First-principles data

Q: What does HSE06 give for LaOPZn [R-3m] (uniaxially strained by -4.5% along [11-20])?
A: The lattice constant c is 31.84 Å, the density is 5.758 g/cm³, the mean distance to the nearest neighbour is 2.384 Å, the shortest distance from Zn to its first shell of neighbours is 2.392 Å, the longest distance from Zn to its first shell of neighbours is 2.547 Å and the mean transverse strain is 1.230 %.

Q: What does r2SCAN give for Rb2PdAsP [P21/m]?
A: The highest zone-centre vibration of the computed cell is 405.7 cm⁻¹ and the energy of mixing from Rb2PdP2 and Rb2PdAs2 in the Cmcm structure is 6.526 meV/atom.

Q: What does PET-OMAD-S (machine-learned potential) give for As2IrRuSr [I-4m2]?
A: The bulk modulus is 79 GPa.

Q: What does SevenNet-0 (machine-learned potential) give for AgFe2Pd3 [P4/mmm]?
A: The volume is 14.7 Å³/atom.

Q: What does PBEsol give for L12 Rh3Ta?
A: The lowest optical phonon at the zone centre (negative if imaginary) is 131.0 cm⁻¹.

Q: What does PBEsol give for NiTiAl2 [P3m1]?
A: The phonon-limited resistivity at 300 K is 110.9 μΩ cm.

Task: estimate the PBEsol result for La2In2TeSe3 [Pm].
Answer: calculated band gap 0.00 eV

Task: estimate the PBEsol result for Pd8Zr [I4/mmm].
Answer: elastic Debye temperature 328.4 K